compound, theory, breaking C-H bond distance at the TS [Å], magnitude of the TS imaginary frequency with the slab atoms held fixed [cm^-1], net atomic Bader charges summed over the adsorbate in the transition state [e], ZPE difference between transition state and initial state [eV]
CH2CHCH2O(ads) → CH2CHCHO(ads) + H(ads) on the Ru(0001) surface, rev-vdW-DF2, 1.60, 706, -0.66, -0.16